Computed values

crystal	case	method	remark	shortest bond length Ru-H [Å]	longest bond length Ru-H [Å]	shortest bond length Ru-Ru [Å]	longest bond length Ru-Ru [Å]
ruthenium (0001) bearing a complete H adlayer in the fcc positions	surface Ru atom (bonded to 4 H and 9 Ru; 0.1 Å above the adsorbate-free surface's top heavy atom) beside intact adsorbed SO2, coverage 0.99 × 10¹⁴ cm⁻²	r²SCAN+rVV10	a bond of the surface opens	1.59	1.83	2.71	2.74